DFT results

Compound, Space group, Theory, Result
orthorhombic Sc3Ga, "Immm, orthorhombic", r²SCAN, Sc 3d electron count per atom (filled states) 1.8; occupied Sc 3d band centre relative to EF -1.15 eV; Ga 4s electron count per atom (filled states) 1.3; occupied Ga 4s band centre relative to EF -6.48 eV; Ga 4p electron count per atom (filled states) 2.7; occupied Ga 4p band centre relative to EF -2.14 eV
monoclinic K2Sc2PaS6, "C2/m, monoclinic", r²SCAN+rVV10, valence-band hole effective mass at an angle of 2° to a 15 m_e; hole mass along the b-axis 26 m_e
cubic Li4SrCu3F12, "Im-3, cubic", r²SCAN+U, magnetization M 0.1 μ_B/atom
parapierrotite (TlSb5S8), -, r²SCAN+rVV10, Tl 6s electron count per atom (filled states) 2.0; occupied Tl 6s band centre relative to the VBM -3.87 eV; Tl 6p electron count per atom (filled states) 0.9; Sb 5s electron count per atom (filled states) 1.8; occupied Sb 5s band centre relative to the VBM -8.13 eV; Sb 5p electron count per atom (filled states) 2.4
monoclinic ZrTi2Ni2Pd2As4, "Pm, monoclinic", r²SCAN, stiffness coefficient c11 200 GPa; stiffness coefficient c12 103 GPa; stiffness coefficient c13 92.5 GPa; stiffness coefficient c22 217 GPa; stiffness coefficient c23 113 GPa; stiffness coefficient c33 250 GPa
orthorhombic MoCo2Rh, "Cmcm, orthorhombic", r²SCAN, logarithmic derivative of the magnetic moment with respect to volume 1.92; hydrostatic bulk modulus 244 GPa
CaPd3Cu2, P6/mmm, r²SCAN, Pd 4d electron count per atom (filled states) 9.5; occupied Pd 4d band centre relative to EF -2.69 eV; Cu 3d electron count per atom (filled states) 9.8; occupied Cu 3d band centre relative to EF -2.33 eV
tetragonal Mg5AgIn, "P4/mmm, tetragonal", r²SCAN, product of resistivity and electron mean free path along the least favourable axis 12.1 ×10⁻¹⁶ Ω m²